DFT results

With GGA-PBEsol, we obtain for tetragonal Ta2WO6 (space group P42/mnm, tetragonal) a ΔEf of -2.42 eV/atom. Calculations on monoclinic V4SeS3 (space group Pm, monoclinic) with GGA-PBEsol yield a ΔEf of -0.93 eV/atom. With GGA-PBEsol, we obtain for tetragonal Zr2FeSi2 (space group P4/mbm, tetragonal) a ΔEf of -0.82 eV/atom. With HSE, we obtain for orthorhombic Pb4CdTe5 (space group Immm, orthorhombic) a ΔEf of -0.44 eV/atom.